Simulation summary

Formula	Space group	System	Functional	Energy of substitution [eV]
LN-type zinc metatitanate	-	Cd_Ti, substitution level 1/8	DFT-r2SCAN	9.93
Fr2Pd3Te4	Fmmm	Sr substituting for Fr, 1 in 8	PET-MAD-S 1.6 (machine-learned potential)	-0.27